Computed values

With a mean-field microkinetic model on r²SCAN+rVV10//rev-vdW-DF2 (worse than guessing on published processes), we obtain for AB-type thermal ALD of Rh on Rh(211) (A = CpRh(CO)2, B = H₂O) (doses: 10 Pa for 2 s then 100 Pa for 10 s, with 5 s purges) (remark: this model missed its lab check; every site acts as a step edge in the model; the precursor already loosens a ligand as it lands; the model has no sink for the precursor's carbon, so any that stays limits growth; the slab's lower magnetic state isn't used) a lowest temperature of the ALD window (scanned from 50 to 400 °C) of 250 °C. With a mean-field microkinetic model on r²SCAN+rVV10//rev-vdW-DF2 (worse than guessing on published processes), we obtain for thermal atomic layer deposition of Ir on Ir(211) from IrF₆ and Si₂H₆, with IrF₆ dosed first (doses: 10 Pa for 2 s then 100 Pa for 10 s, with 5 s purges) (remark: this model missed its lab check; every site acts as a step edge in the model; some by-products' volatility is assumed; near this end, the outcome rests on a by-product's vapour pressure, which is very unsure) a lowest temperature of the ALD window (scanned from 50 to 400 °C) of 50 °C. With a mean-field microkinetic model on optB88-vdW//rev-vdW-DF2 (worse than guessing on published processes), we obtain for thermal Ru ALD on Ru(0001) using Ru(C₆H₆)(chd) followed by HCOOH (doses: 10 Pa for 2 s then 100 Pa for 10 s, with 5 s purges, chd: 1,3-cyclohexadiene) (remark: this model missed its lab check; the model has no sink for the precursor's carbon, so any that stays limits growth) a lowest temperature of the ALD window (scanned from 50 to 400 °C) of 400 °C.